First-principles data

BeZnS<sub>2</sub> (No. 33); SCAN+rVV10 (remark: doubtful: it includes the strain energy of another functional's geometry); formation energy from the elements -1.13 eV/atom
Zr2CoGa3 (P63/mmc); HSE06 hybrid DFT (remark: doubtful: it includes the strain energy of another functional's geometry); formation energy from the elements -0.45 eV/atom
YSc<sub>3</sub>BiTe<sub>3</sub> (No. 38); DFT-LDA; formation energy from the elements -1.17 eV/atom
BaCaSb (No. 129); HSE06 hybrid DFT (remark: doubtful: it includes the strain energy of another functional's geometry); formation energy from the elements -0.93 eV/atom
InGaSSe (No. 31); HSE06 hybrid DFT (remark: doubtful: it includes the strain energy of another functional's geometry); formation energy from the elements -0.59 eV/atom
VP<sub>4</sub> (No. 15); HSE06 hybrid DFT (remark: doubtful: it includes the strain energy of another functional's geometry); formation energy from the elements -0.41 eV/atom
Sc<sub>2</sub>SeS (No. 194); SevenNet-l3i5 (machine-learned potential); formation energy from the elements -1.78 eV/atom
Fe<sub>7</sub>Co (No. 139); HSE06 hybrid DFT (remark: doubtful: it includes the strain energy of another functional's geometry); formation energy from the elements -0.08 eV/atom
Pt<sub>5</sub>PdCo<sub>4</sub>Ni<sub>2</sub> (No. 44); r2SCAN+rVV10 (remark: doubtful: it includes the strain energy of another functional's geometry); formation energy from the elements -0.11 eV/atom
Na2H6PtO6 (P-3), sheet, 1 layer; DFT-LDA (remark: doubtful: it includes the strain energy of another functional's geometry); formation energy from the elements -1.28 eV/atom
Sc<sub>3</sub>PdO (No. 63); optPBE-vdW (remark: doubtful: it includes the strain energy of another functional's geometry); formation energy from the elements -1.67 eV/atom
BiSb<sub>3</sub>Te<sub>6</sub> (No. 11); GGA-PBEsol; formation energy from the elements -0.10 eV/atom
TaW<sub>3</sub>N<sub>4</sub> (No. 187); r2SCAN+SOC (remark: doubtful: it includes the strain energy of another functional's geometry); formation energy from the elements -0.42 eV/atom
Cu<sub>2</sub>CrSe<sub>4</sub> (No. 111); rev-vdW-DF2; formation energy from the elements -0.25 eV/atom
PtTeSe4 (P-1); PET-OMat-S+D3(BJ) (machine-learned potential); formation energy from the elements -0.16 eV/atom
VSnSSe3 (Pm), sheet, 1 layer; BEEF-vdW; formation energy from the elements -0.41 eV/atom
SrPdGa2 (R-3m); r2SCAN-L (remark: doubtful: it includes the strain energy of another functional's geometry); formation energy from the elements -0.58 eV/atom
Zr2MoGe2 (P4/mbm); GGA-PBEsol; formation energy from the elements -0.76 eV/atom
MgAuIn (No. 216); r2SCAN meta-GGA; formation energy from the elements -0.46 eV/atom
Mg<sub>2</sub>Au<sub>3</sub>Ag<sub>2</sub>Hg<sub>2</sub> (No. 8); GGA-PBEsol; formation energy from the elements -0.27 eV/atom
gamma-CuMoO4 (P-1); HSE06 hybrid DFT (remark: doubtful: it includes the strain energy of another functional's geometry); formation energy from the elements -1.50 eV/atom
scheelite-type YVO<sub>4</sub> (No. 88); GGA-PBEsol; formation energy from the elements -3.10 eV/atom
Ca<sub>2</sub>PdAu (No. 225); r2SCAN+SOC; formation energy from the elements -0.75 eV/atom
La<sub>2</sub>Ag<sub>2</sub>SiSn (No. 156); SG4 (remark: doubtful: it includes the strain energy of another functional's geometry); formation energy from the elements -0.63 eV/atom